DFT results

Crystal & Case & Theory & Remark & Thermodynamic charge transition level ε(+6/+5) above the valence-band maximum of bixbyite In2O3 [eV] \\
\hline
amorphous Al2O3/bixbyite In2O3(001) heterostructure containing a near-interface N_O center with extra H & site in bixbyite In2O3, depth 2.5 Å, origin at interface 1 & r2SCAN & one site in one model; the passivant doesn't stay bonded at the defect; a lower electronic state wasn't relaxed; includes a wider rearrangement of the stack; an unsure charge correction; its depth differs with its charge; the same calculation in HSE06 missed its lab check & 0.63 \\